## aluminum phosphide (AlP) (F$\bar{4}$3m), (1 1 1) face, 19.0 Å thick slab, stepped cut, 7.74 × 7.74 Å surface cell, γ = 60°, P atom 0.74 Å below the topmost atom on one of the two faces
r2SCAN meta-GGA results
remark: may depend on the slab's thickness
q$_{Bader}$: -1.98 e
closest P-Al contact: 2.325 Å

## beryllium selenide (BeSe) (F$\bar{4}$3m), (1 1 1) face, 20.9 Å thick slab, stepped cut, 7.31 × 7.31 Å surface cell, γ = 60°, Be atom 2.33 Å below the topmost atom on one of the two faces
r2SCAN meta-GGA results
remark: may depend on the slab's thickness
q$_{Bader}$: 1.61 e
closest Be-Se contact: 2.25 Å

## BaTiO3 (P4mm), (001) surface, tetragonal perovskite structure, 16.5 Å slab, with a stepped cut in a cell of 7.94 × 7.94 Å, on one of the slab's two faces, for the O atom 1.76 Å below the outermost atom
r2SCAN meta-GGA results
remark: in r2SCAN the structure is unstable, or nearly so, even before it's strained; may depend on the slab's thickness
q$_{Bader}$: -1.23 e
closest O-Ti contact: 1.859 Å